Computed values

MnGa2 [P4/mmm] by r2SCAN → G 63 GPa, tensile modulus 151 GPa
Zn3Co (213) surface [I4/mmm] by r2SCAN → γ_surf 1.5 J/m2
SrGeTeO6 [P312] by r2SCAN → total magnetic moment per atom 0.0 μ_B/atom
CuMn2P2O8 [P21/c] by r²SCAN+U → formation energy -2.2 eV atom⁻¹